{"formula": "Mo1 P1", "sg": "P6̄m2", "case": "isolated [101̄0] wire in vacuum, 0.63 nm in diameter,, 12 atoms per unit cell, composition Mo₆P₆", "xc": "RPBE on rescaled r2SCAN geometries", "remark": "not checked against measurements; partly reconstructed from the ideal cut", "energy ΔE above the bulk crystalline phase (T = 0 K) [eV atom⁻¹]": 1.077, "surface excess energy based on nominal area at 0 K [J/m^2]": 1.85}
{"formula": "AlN(0001), with OH on three in four of the top Al atoms and H2O on the rest", "case": "etch step *Al + *OH + HF(g) → *Al-F + H2O(g) (HF turning OH into H2O), 1.00 nm² cell", "xc": "ωB97M-V//r2SCAN+rVV10", "remark": "not checked against measurements; the polar slab has an unscreened field; the surface is metastable, as it has a lower form", "reaction energy ΔE = E(separated products) − E(separated reactants) [eV]": -0.50, "energy of the adsorbed product state with respect to the separated reactants [eV]": -0.71, "energy to desorb the gaseous product [eV]": 0.21}